First-principles data

1. BN [F-43m], C on B's site next to S on N's site, charge +1, spin 1/2, about C3v symmetry, nucleus: S with 3 B at 1.77 Å and 1 C at 1.99 Å, part of the defect, 1.99 Å from the atom with the most spin: DFT-HSE06 quadrupole coupling constant (QCC) eQV_zz/h for sulfur-33 6.60 MHz, asymmetry parameter of the electric-field-gradient (EFG) tensor 0.00, net spin within the atom's Voronoi cell 0.192 electrons, site-projected net spin of s character (PAW sphere) 0.030 electrons, PAW-sphere p spin population of the atom 0.102 electrons, atomic d spin population ρ_d (PAW sphere) 0.023 electrons
2. 4H-silicon carbide, substitutional O on the C site adjacent to substitutional S on the C site, 4H polytype, charge +1, spin 1/2, on the hexagonal site of C and the hexagonal site of C, about C1 symmetry, nucleus: S with 4 Si at 2.15 to 2.48 Å, part of the defect, 3.61 Å from the atom with the most spin: r²SCAN on HSE06 geometries (remark: probably depends on the cell's size; sensitive to the k-mesh) quadrupole coupling constant (QCC) eQV_zz/h for sulfur-33 8.32 MHz, net spin within the atom's Voronoi cell 0.029 electrons